First-principles data

LAK run on ScGaAl2N4 [R3m] (remark: doubtful: it includes the strain energy of another functional's geometry) finished: formation energy = -1.33 eV/atom
DFT-r2SCAN run on Cd3Be2Se5 [R3m, No. 160] finished: formation energy = -0.71 eV/atom